{"compound": "Ga4Na", "space_group": "I4/mmm", "method": "r2SCAN, Reuss's bound at 300 K", "r2SCAN Reuss-averaged bulk modulus at 300 K [GPa]": 46.4}
{"compound": "Bi2Y6Se5S7", "space_group": "Pm", "method": "r2SCAN+D4, Reuss's bound at 300 K", "r2SCAN Reuss-averaged bulk modulus at 300 K [GPa]": 36.5}